Simulation summary

compound, space group, method, result
Ti6Au2ON, #225, r2SCAN, Ti 3d orbital occupancy per atom 2.8; occupied Ti 3d band center relative to the Fermi level -2.06 eV; Au 5d orbital occupancy per atom 9.5; occupied Au 5d band center relative to the Fermi level -5.29 eV; O 2p orbital occupancy per atom 4.9; occupied O 2p band center relative to the Fermi level -7.95 eV
BaCa2Ti2O7, I4/mmm, r2SCAN, Ba 5p orbital occupancy per atom 5.9; Ba 5p-band center vs. VBM (occupied states) -10.19 eV; Ti 3d orbital occupancy per atom 2.0; Ti 3d-band center vs. VBM (occupied states) -3.25 eV; O 2p orbital occupancy per atom 5.1; O 2p-band center vs. VBM (occupied states) -2.14 eV
LaTi4N6, #63, r2SCAN, N 2p orbital occupancy per atom 4.1; occupied N 2p band center relative to the Fermi level -4.16 eV
CoNb2O6, #136, r2SCAN+U, Co 3d orbital occupancy per atom 7.1; Co 3d-band center vs. VBM (occupied states) -2.37 eV; Nb 4d orbital occupancy per atom 2.4; Nb 4d-band center vs. VBM (occupied states) -4.28 eV; O 2p orbital occupancy per atom 4.9; O 2p-band center vs. VBM (occupied states) -2.95 eV